Computed values

LaSbO3 in R3m, #160 | MS2 | hole effective mass (harmonic mean over directions): 2.563 m0